Formula	Case	Method	Remark	Favored charge state at E$_{F}$ = E$_{V}$ of monoclinic ZrO$_{2}$ [e]	Stable charge state at E$_{F}$ = E$_{CBM}$ of monoclinic ZrO$_{2}$ [e]
O vacancy near the interface of m-ZrO$_{2}$(001) on a-SiO$_{2}$	5.9 Å from interface 2 on the m-ZrO$_{2}$ side, 3-fold Zr-coordinated site	TASK	one site in one model; shallow levels aren't counted	2	-2